Compound  Case  Theory  Remark  Result
clean Ru(0001) surface  reaction MoO2Br2 → MoOBr2* + O*, 1.01 nm² cell  RPBE//r²SCAN+rVV10  r2SCAN+rVV10 missed its lab check on barriers; a higher saddle may lie on the way; a lower path may exist; a structure isn't fully relaxed  apparent activation energy relative to the separated reactants -0.28 eV
amorphous Si$_3$N$_4$, surface groups: 4.3 NH$_2$/nm² + 4.3 NH/nm²  reaction Ru(PhEt)(Et-chd) → Ru(PhEt)* + Et-chd (Ru(PhEt)(Et-chd) = (1-ethyl-1,4-cyclohexadiene)(ethylbenzene)ruthenium) at a full inhibitor layer of acetic acid (bound by AcOH + NH2* → C2H3O2* + NH3; 4.3 per nm²), 1.16 nm² cell  HSE06-D3(BJ)//r²SCAN+rVV10  not checked against measurements; from a constrained structure, not a true saddle; its edge-sharing tetrahedra may be unusually reactive; one patch of a glass that a learned potential made; the products lie above the transition state; the slab has a lower form  apparent activation energy relative to the separated reactants 1.77 eV; ΔE$_{TS}$, inhibited minus uninhibited surface, each at its best site 0.95 eV